crystal  system  method  remark  IAO-derived net atomic charge q(S) in the ground state [e]
SiO2 on Si(001)  added S atom (bonded to 1 Si at 2.05 Å; 0.6 Å into the amorphous SiO2 from the interface) at a Si dangling bond (backed by three Si, a model of the Pb1 centre) with added S (charge -1; at the interface) in a stack  HSE06  one small model of the interface  -0.66